Calculated properties

Calculations on AlN$_2$Sc (No. 156) (-1.5% biaxial strain in the (0001) plane) with PET-OMat-S (machine-learned potential) yield a volume of 12.4 Å3/atom.